DFT results

| crystal | space group | case | theory | result | expt. |
|---|---|---|---|---|---|
| GaIr4Y2Ge3 | #115 | neutral vacancy on the Ir sublattice (site 3 of 3), periodic cell with 30 atoms | r2SCAN+rVV10+SOC | density of electronic states g(E) within roughly 0.4 eV on either side of the Fermi level 0.444 states/eV per atom | - |
| Al3Cu4Ag | #51 | Ag-site Au, sublattice concentration 1/4 | HSE | density of electronic states g(E) within roughly 0.4 eV on either side of the Fermi level 0.195 states/eV per atom | - |
| corundum-type V2O3 | R-3c | - | OFR2 | density of electronic states g(E) within roughly 0.4 eV on either side of the Fermi level 0.612 states/eV per atom; spin polarisation of the electronic states near the Fermi level 85.55 %; max. atomic spin moment m_s 1.871 μB | ordered moment = 1.2 μB (for V) |
| Cu3Au13 | #38 | - | GGA-PBEsol | density of electronic states g(E) within roughly 0.4 eV on either side of the Fermi level 0.300 states/eV per atom | - |
| InCaGe | #194 | neutral Ca on the In site, periodic cell with 36 atoms | GGA-PBEsol | density of electronic states g(E) within roughly 0.4 eV on either side of the Fermi level 0.198 states/eV per atom | - |
| RuV2Ta | #216 | neutral vacancy on the Ta sublattice, periodic cell with 32 atoms | GGA-PBEsol | density of electronic states g(E) within roughly 0.4 eV on either side of the Fermi level 0.911 states/eV per atom | - |
| Ti4Ta3NbC8 | C2/m | - | r²SCAN | density of electronic states g(E) within roughly 0.4 eV on either side of the Fermi level 0.290 states/eV per atom | - |
| Pd9FeMg2 | #123 | neutral Mg on the Pd site (site 3 of 4), periodic cell with 48 atoms | r²SCAN | density of electronic states g(E) within roughly 0.4 eV on either side of the Fermi level 0.720 states/eV per atom; spin polarisation of the electronic states near the Fermi level -18.13 %; max. atomic spin moment m_s 3.554 μB | - |
| Ru2Ba3LiO9 | #164 | - | GGA-PBEsol | density of electronic states g(E) within roughly 0.4 eV on either side of the Fermi level 0.600 states/eV per atom | - |
| CoPdO2 delafossite | - | O-site Si, sublattice concentration 1/14 | HSE | density of electronic states g(E) within roughly 0.4 eV on either side of the Fermi level 0.091 states/eV per atom; spin polarisation of the electronic states near the Fermi level 1.66 %; total spin moment m_s of the cell 2.004 μB; max. atomic spin moment m_s 0.578 μB | - |
| RaAs3 | #12 | Ra-site La, sublattice concentration 1/8 | HSE | density of electronic states g(E) within roughly 0.4 eV on either side of the Fermi level 0.163 states/eV per atom | - |
| BaMo2O6 | P-31m | - | SOGGA | density of electronic states g(E) within roughly 0.4 eV on either side of the Fermi level 0.455 states/eV per atom; spin polarisation of the electronic states near the Fermi level 52.64 %; max. atomic spin moment m_s 0.878 μB | - |
| SnCuPd2 | #123 | Sn-site In, sublattice concentration 1/8 | SOGGA | density of electronic states g(E) within roughly 0.4 eV on either side of the Fermi level 0.448 states/eV per atom | - |
| C15 Cr2Ta | - | Ta-site Na, sublattice concentration 1/8 | r²SCAN | density of electronic states g(E) within roughly 0.4 eV on either side of the Fermi level 0.703 states/eV per atom | - |
| Y2FeIr4P3 | C222 | Au substituting for Ir (site 2 of 3), 1 in 12 | HSE | density of electronic states g(E) within roughly 0.4 eV on either side of the Fermi level 0.241 states/eV per atom; spin polarisation of the electronic states near the Fermi level 0.02 %; total spin moment m_s of the cell 8.488 μB; max. atomic spin moment m_s 3.155 μB | - |
| GaNb3C | #63 | neutral vacancy on the Nb sublattice (15-fold site), periodic cell with 30 atoms | rMS-RPBEl | density of electronic states g(E) within roughly 0.4 eV on either side of the Fermi level 0.498 states/eV per atom | - |